Computed values

Crystal & Space group & Functional & Result \\
\hline
TaCoRhIr & Pmmm & r2SCAN & N(E$_{F}$) with SOC 0.46 per eV per atom; E$_{coh}$ (SOC) 6.46 eV atom⁻¹ \\
Sr$_{2}$LaPd$_{4}$Sn$_{3}$ intermetallic & No. 115 & r2SCAN & N(E$_{F}$) with SOC 0.49 per eV per atom \\
thallium oxide Tl$_{3}$O$_{4}$ & No. 227 & r2SCAN & N(E$_{F}$) with SOC 0.24 per eV per atom \\
Sr2Au7Sb & P-4m2 & r2SCAN & N(E$_{F}$) with SOC 0.30 per eV per atom \\
SrAu$_{2}$Ga$_{5}$ intermetallic & No. 12 & r2SCAN & N(E$_{F}$) with SOC 0.27 per eV per atom \\
barium platinum tin boride Ba$_{2}$Pt$_{6}$SnB & No. 166 & r2SCAN & N(E$_{F}$) with SOC 0.27 per eV per atom \\
PdPt$_{3}$Ga intermetallic & No. 63 & r2SCAN & N(E$_{F}$) with SOC 0.68 per eV per atom \\
Y6PtIn2 & P-62m & r2SCAN & N(E$_{F}$) with SOC 0.65 per eV per atom \\